{"compound": "KCrO₂(AsO₄)", "space_group": "No. 2", "system": "treated as non-magnetic", "method": "r²SCAN+U", "mass per unit volume [g/cc]": 2.78}
{"compound": "NaMn₂AcO₆", "space_group": "No. 225", "method": "DFT (r2SCAN)", "total magnetic moment per atom [Bohr magnetons per atom]": 0.00}
{"compound": "HgS", "space_group": "Cmcm", "method": "r²SCAN+rVV10", "mass per unit volume [g/cc]": 7.47, "decomposition energy ΔEd (compound minus competing phases) [meV/atom]": 51, "cohesion energy [eV per atom]": 2.10, "experiment": "HgS (cinnabar, P3121): density = 8.1 g/cm³; HgS (phase not stated): cohesive energy = 2.04 eV per atom (298 K)"}
{"compound": "Mg₃TeSe₂", "space_group": "No. 156", "method": "HSEsol", "formation energy per atom [eV per atom]": -1.25}